First-principles data

compound, symmetry, system, method, remark, mean distance to the nearest neighbour [Å], lattice constant a [Å], lattice constant c [Å], mean distance from Au to its 8 nearest neighbours [Å], mean distance from Ag to its 8 nearest neighbours [Å]
tetragonal Ag-Au compound AgAu, #129, 4/4 superlattice, r2SCAN meta-GGA, "doubtful: the cells may differ in a second way, such as a distortion that only some of them made, so their differences needn't come from the stated change", 2.846, 3.422, 12.02, 2.850, 2.847